Computed values

ordered Ba1.5Sr1.5Mg in Immm by PET-OMAD-S (machine-learned potential) -> G_Hill 8.31 GPa, aggregate Young's modulus Y (VRH) 20.10 GPa, ν (Hill average) 0.209, longitudinal wave velocity of the polycrystalline aggregate 2.646 km s⁻¹, speed of sound (shear waves, polycrystal) 1.604 km s⁻¹, Debye temperature derived from elastic moduli 146.8 K
IrZr in Cmcm by r²SCAN -> D(E) averaged from about 0.2 eV below to about 0.2 eV above EF 0.358 states/eV per atom
Ag5La4Ca(110) surface in P4/mmm, 5.2 Å thin film by BLYP -> work function 1.68 eV
InAg3 in I4/mmm by LDA -> D(E) averaged from about 0.2 eV below to about 0.2 eV above EF 0.316 states/eV per atom, average Fermi velocity 11.62 10⁵ m/s
ordered BiSbSe1.5Te1.5 in P2/m, two-dimensional (2D) nanosheet, 1L by HSE06+D3 -> E_vac − E_CBM 4.82 eV
Mo2SSe2Te, O substituting for S in a sheet, 1 in 6 by r²SCAN -> lattice parameter a 3.325 angstrom, b 5.721 angstrom, thickness between the outermost atoms 3.768 angstrom, avg. dopant–NN distance (3 neighbors) 2.058 angstrom, areal strain based on area per atom -1.248 %
PdCo3 in I4/mmm by HISS -> calculated electronic band gap 0.00 eV
Zn3Sr2 in Cmce by GGA-PBEsol -> D(E) averaged from about 0.2 eV below to about 0.2 eV above EF 0.631 states/eV per atom, G_Hill 16.89 GPa, aggregate Young's modulus Y (VRH) 43.83 GPa, ν (Hill average) 0.297, longitudinal wave velocity of the polycrystalline aggregate 3.444 km s⁻¹, speed of sound (shear waves, polycrystal) 1.850 km s⁻¹